{"compound": "MoOBr4 adsorbed on Mo(110)", "method": "detailed balance with unit sticking on optB88-vdW//rev-vdW-DF2", "remark": "the same calculation in rev-vdW-DF2 missed its lab check on binding energies; some starts fell apart, so it may be short-lived", "log10 of the desorption rate constant in s⁻¹ at 200 °C": -50.3, "log10 of the desorption rate constant in s⁻¹ at 300 °C": -38.5, "log10 of the desorption rate constant in s⁻¹ at 400 °C": -30.2}
{"compound": "Ag", "space_group": "Fm3̄m", "system": "brittle cleavage parallel to the (100) crystallographic plane", "method": "DFT (r2SCAN)", "remark": "this method missed its lab check; leaves out plastic flow and lattice trapping", "Griffith fracture toughness K_Ic (min. over crack front orientations) [MPa m^0.5]": 0.397, "Griffith K_Ic for the toughest crack-front direction [MPa m^0.5]": 0.422}
{"compound": "InGaZnO₄", "space_group": "P2/m", "system": "Li-N pair (Li_Zn–N_O), Ga and Zn ordered in rows, charge -1, spin 1/2, on the O site with 2 Ga and 2 Zn at a mean 2.03 Å, about Cs symmetry, nucleus: Zn with 1 N at 1.96 Å and 3 O at 1.98 to 2.05 Å, 1.96 Å from the atom with the most spin", "method": "DD-PBE0 on HSE06 geometries", "remark": "the isotropic part lacks core polarization", "isotropic hyperfine coupling constant of ⁶⁷Zn [MHz]": -27.1, "axial hyperfine parameter b(⁶⁷Zn) (where A∥ = a + 2b) [MHz]": -1.28}
{"compound": "reaction TiH(N(CH3)2)2Cl* → Ti(N(CH3)2)2Cl* + H* on Al-terminated Al3Ti(110)", "method": "r²SCAN+rVV10//rev-vdW-DF2", "remark": "this method puts whole depositions too far uphill", "reaction energy for separately adsorbed reactants and products [eV]": 0.29}
{"compound": "clean m-HfO₂(001)", "system": "O atom (bonded to C, and to Hf of the surface; accepting an H bond from O) of intact adsorbed acetylacetone (enol), adsorbed at a surface density of 0.95 × 10¹⁴ per cm²", "method": "PBEsol ΔSCF on r²SCAN+rVV10 geometries", "remark": "its lab check passed, but had no case like this; the surface is metastable, as it has a lower form; at best metastable, as a reacted form is lower; a bond of the surface opens", "BE(O 1s) relative to E_vac of the surface prior to adsorption (single-line experimental calibration) [eV]": 537.50, "O 1s binding energy shift relative to the substrate peak [eV]": 1.32}
{"compound": "gas-phase ion-pair formation e⁻ + BMe(NMe2) → B(NMe2)⁺ + CH3⁻ + e⁻", "method": "PBE0-D3(BJ)//ωB97X-D3(BJ)", "remark": "not checked against measurements", "0 K thermochemical limit for the reaction [eV]": 11.38}
{"compound": "amorphous GaZnO_x (Ga/Zn = 1/2)", "system": "O atom (bonded to 1 Ga and 2 Zn; 3.23 Å from the defect) at an O vacancy (charge 0; the missing O was bonded to 4 Zn; nearest metals Zn at 1.5 Å, Zn at 1.5 Å, Zn at 1.8 Å, Ga at 2.9 Å and Zn at 3.0 Å)", "method": "DFT (r2SCAN)", "remark": "not checked against measurements; a learned potential made the glass; with the core hole its sign may differ", "initial-state chemical shift of the O 1s binding energy from its mean in the defect-free film [eV]": -0.26, "initial-state ΔBE(O 1s) vs. the same atom without the defect [eV]": -0.36}
{"compound": "single Re atom on suspended graphene with a hexavacancy (one C6 ring missing) whose 6 rim atoms are each saturated with one H", "system": "adsorption site, 72-atom periodic sheet", "method": "r²SCAN+rVV10", "electron work function at the surface on the atom's side [eV]": 4.24}